Calculated properties

W3VN4 (Pmm2, no. 25), substitutional Bi impurity at the W site (site 1 of 3), 1 out of 12
functional: PBEsol+DMFT
long-time d-shell moment in the paramagnet (maximum over sites): 0.223 μB
max. d-shell μ_inst: 1.743 μB

stannite Cu2HgSnSe4 (I-42m), Ag substituting for Cu, 1 in 8
functional: r2SCAN
energy of substitution: 0.22 eV

(010)-oriented Ag2S3 surface (Fdd2, no. 43), 12.3 Å thin film
functional: PBEsol+D3
remark: doubtful: it includes the strain energy of another functional's geometry
specific surface energy: 0.38 J m-2

(010)-oriented Al4Ni2ScCa surface (Amm2, no. 38), 6.0 Å thin film
functional: PBEsol
average DOS within approximately ±0.2 eV of the Fermi level: 0.792 states/eV per atom

ZnCuPtTa (F-43m, no. 216)
functional: PBEsol
average DOS within approximately ±0.4 eV of the Fermi level: 0.393 states/eV per atom

Co8Pt (I4/mmm, no. 139)
functional: PET-OMat-S (machine-learned potential)
atomic volume: 11.5 Å³/atom

(100)-oriented BiPd2Ca2 surface (P4/mbm, no. 127), 7.8 Å thin film
functional: r2SCAN+rVV10+SOC
remark: doubtful
average DOS within approximately ±0.2 eV of the Fermi level: 0.367 states/eV per atom

RbK2P (Fm-3m), (110) surface, 8.4 Å film
functional: r2SCAN
ionisation energy: 2.55 eV